Computed values

Crystal  System  Functional  Remark  Binding energy per atom against isolated adatoms (positive if bound) [eV]  Energy per atom relative to the bulk metal [eV]
Pt_2 on H-terminated Si(100)-(2×1), one H per dimer atom  lowest form found, including any reaction with the surface  PBEsol  the same calculation in r2SCAN+rVV10 missed its lab check; it reacts with the surface, and a lower structure may well be missing  0.49  0.72